First-principles data

substitutional C on the Si site near the interface of SiO2 on the polar faces of 4H-SiC, model 3, 5.1 Å into the amorphous SiO2 from interface 1, the Si face, (0001), of 4H-SiC against SiO2, at a site bonded to 4 O; HSE06 (remark: one site in one model; this method missed its lab check); Fermi contact term of the C-13 hyperfine interaction on the highest-spin-density atom, charge state -1: 407.5 MHz